First-principles data

compound; space group; system; method; result
RbPt₄Sn₄; I4/m; no spin; DFT (r2SCAN); mean atomic volume 24.4 Å³/atom
beta-MnO2; P42/mnm; -; r2SCAN+U; energy of the lowest non-ferromagnetic order relative to the ferromagnetic state -30.3 meV per magnetic atom